* Gd1 O4 Pd2 [I4$_{1}$/a], neutral Gd on the Pd site, periodic cell with 28 atoms: PBEsol mean outward displacement of first-shell atoms from the defect site 0.207 Å, displacement d$_{max}$ of the most displaced host atom 0.237 Å